First-principles data

* ordered Ba₀.₅Sr₀.₅In₀.₇₅Ga₀.₂₅Al in I4mm, no. 107: PET-OMat-S (machine-learned potential) transverse speed of sound in a polycrystal 1.924 km/s, elastic Debye temperature 205.3 K